the reaction CH3C(C)CHC(C)CH2* → CH3C(C)CHC(C)CH* + H* on Ru(0001) by r2SCAN+rVV10//rev-vdW-DF2 (remark: not checked against measurements) → ΔE of reaction with adsorbates at infinite separation 0.21 eV
(2×1)-O/Mo(110) with 1/2 ML of O at 3-fold sites, reaction Hf(NMe2)4 → HfC6H18N3* + C2H6N* (Hf(NMe2)4 = tetrakis(dimethylamido)hafnium), lateral cell area: 1.12 nm² by optB88-vdW//r2SCAN+rVV10 (remark: not checked against measurements) → adsorbed-product state energy with respect to the isolated reactants (with annealing of the surface) -3.15 eV
OH-terminated amorphous SiO2 (4.1 OH nm⁻²), reaction O-[C4H12NSi]* + Ti(NMe2)4 → O-Ti(NMe2)3* + [C4H12NSi]NMe2 (Ti(NMe2)4 = tetrakis(dimethylamido)titanium) at a full inhibitor layer of bis(dimethylamino)dimethylsilane (bound by SiMe2(NMe2)2 + H* → SiC4H12N* + C2H7N; 2.1 per nm²), lateral cell area: 1.45 nm² by ωB97M-V//r2SCAN+rVV10 (remark: not checked against measurements; one patch of a glass that a learned potential made; the slab has a lower form) → reaction energy from the separated reactants to the adsorbed products 0.22 eV, reaction energy from the separated reactants to the separated products -0.31 eV
reaction Ir(EtCp)(cod)* + O* → Ir(cod)* + cyclo[C(CH2CH3)(O)CHCHCHCH]* on Ir(111), cod: 1,5-cyclooctadiene by r2SCAN+rVV10//rev-vdW-DF2 (remark: this method puts whole depositions too far uphill) → ΔE of reaction with adsorbates at infinite separation -2.68 eV